compound & space group & system & functional & work function [eV] \\
\hline
(110) YAu$_{3}$Ga$_{2}$ surface & C2/m & 8.5-Å-thick slab & PBEsol & 3.99 \\